Computed values

| formula | symmetry | functional | ΔH<sub>f</sub> [eV/atom] |
|---|---|---|---|
| PbCr2O6 | P-31m | SOGGA | -1.63 |